We ran r²SCAN on YBiO4 (P2/c, No. 13) and found that its formation energy per atom is -2.21 eV atom⁻¹. When InRuO3 (P-1, No. 2) is calculated with r²SCAN, the formation energy per atom is -1.27 eV atom⁻¹.